Calculated properties

Formula & System & Functional & Remark & C_Q(¹⁷O) [MHz] & Asymmetry parameter of the nuclear quadrupole interaction \\
\hline
amorphous InGaZnO4 (cooled at 270 K/ps) & O atom (bonded to 2 In and 1 Ga at 1.82 to 2.18 Å) (the higher in coupling of 2 such), defect-free, quenched sample 3 & DFT-r2SCAN & such values missed their lab check; a learned potential made the glass & 5.34 & 0.51 \\